DFT results

With r²SCAN, we obtain for Ca₁₀Ge₆F [No. 121] a Fermi-level DOS projected onto Ca 3d orbitals (per eV per Ca atom) of 0.46, a Fermi-level DOS projected onto Ge 4s orbitals (per eV per Ge atom) of 0.003, a Fermi-level DOS projected onto Ge 4p orbitals (per eV per Ge atom) of 1.16 and a Fermi-level DOS projected onto F 2p orbitals (per eV per F atom) of 0.012. With r²SCAN, we obtain for In₂Au₅Sr [No. 71] a Fermi-level DOS projected onto Sr 4d orbitals (per eV per Sr atom) of 0.33, a Fermi-level DOS projected onto Au 5d orbitals (per eV per Au atom) of 0.064, a Fermi-level DOS projected onto In 5s orbitals (per eV per In atom) of 0.11 and a Fermi-level DOS projected onto In 5p orbitals (per eV per In atom) of 0.40.